SrCaTa$_2$O$_6$ [No. 44] (-1.2% biaxial strain in the (001) plane) was studied in DFT (PBEsol), where its DOS near E$_F$ (about ±0.2 eV) equals 0.273 states/eV per atom, its strain energy E$_s$ equals 3.285 meV/atom and its half-trace of the in-plane stress tensor (compression negative) equals -3.249 GPa. Within DFT (PBE), In$_3$GaP$_4$ [No. 217] is found to have a DOS near E$_F$ (about ±0.2 eV) of 0.403 states/eV per atom. CrVS$_4$ [No. 187] was studied in r2SCAN meta-GGA, where its DOS near E$_F$ (about ±0.2 eV) equals 0.146 states/eV per atom, its spin polarisation of the electronic states near the Fermi level equals -41.25 % and its maximum local spin moment equals 0.930 μB. Within r2SCAN meta-GGA, BaPb$_3$ [No. 221] (remark: doubtful) is found to have a DOS near E$_F$ (about ±0.2 eV) of 0.363 states/eV per atom and a ⟨v$_F$⟩ of 4.526 10⁵ m/s.